* reaction Ir(hfac)(CO)2* → Ir(hfac)(CO)* + CO* on Ir(111), hfac: hexafluoroacetylacetonate: RPBE//rev-vdW-DF2 (remark: this method puts whole depositions too far uphill) reaction energy E_rxn, non-interacting separate adsorbates -0.38 eV
* formation of adsorbed 1,3-cyclohexadiene and H* from cyclo[CH2CH2CH2CHCHCH]* on Mo(321), chd: 1,3-cyclohexadiene: r²SCAN+rVV10//rev-vdW-DF2 (remark: not checked against measurements) reaction energy E_rxn, non-interacting separate adsorbates -0.61 eV
* RuHCl(CO)3* dissociation to RuCl(CO)3* + H* at the (0001) surface of ruthenium: rev-vdW-DF2 (remark: this method puts whole depositions too far uphill; a ligand is bound by another atom than usual) reaction energy E_rxn, non-interacting separate adsorbates -0.58 eV
* reaction Ti(CH3CH(CH3)O)2(NH3)* → Ti(CH3CH(CH3)OH)(CH3CH(CH3)O)(NH2)* on N/Ti-terminated TiN(100): RPBE//rev-vdW-DF2 (remark: this method puts whole depositions too far uphill) reaction energy E_rxn, non-interacting separate adsorbates 0.67 eV
* a-SiO2 with a surface OH coverage of 4.1 per nm², reaction [CHO2]* + Ru(EtCp)2 → EtCp* + [CHO2]Ru(EtCp) (Ru(EtCp)2 = bis(ethylcyclopentadienyl)ruthenium) at a full inhibitor layer of HCOOH (bound by HCOOH + OH* → CHO2* + H2O; 4.1 per nm²), less one molecule per cell,, slab cell with a surface area of 1.45 nm²: rev-vdW-DF2//r²SCAN+rVV10 (remark: not checked against measurements; one patch of a glass that a learned potential made; the slab has a lower form) E(adsorbed products) − E(separated reactants) 1.43 eV
* CH3CH2C(C)(O)CHCHC* dissociation into CH3CH2C(O)CHCHC* and C* on Rh(211): rev-vdW-DF2 (remark: not checked against measurements) reaction energy E_rxn, non-interacting separate adsorbates -0.53 eV
* Si(110), with one H on each top Si atom, reaction Si-H* + AsH3 → Si-AsH2* + H2, 1.25 nm² cell: optB88-vdW//r²SCAN+rVV10 (remark: not checked against measurements) E(adsorbed products) − E(separated reactants) -0.48 eV, net reaction energy with reactants and products at infinite separation -0.41 eV, E_des of the gaseous product 0.06 eV
* amorphous phase of Si2N2O, reaction Si-N + H2 → Si-H + H-N of one molecule with one Si-N bond, one typical site, r(Si–N) = 1.75 Å, CN of attacked Si = 1 O + 3 N, CN of leaving N = 3 Si, θ(Si–N–Si) = 119°, 132° from the reacting bond: r²SCAN+rVV10 (remark: this method missed its lab check on reaction energies; a learned potential made the glass) energy of the product minus that of the free molecule plus the empty glass 1.71 eV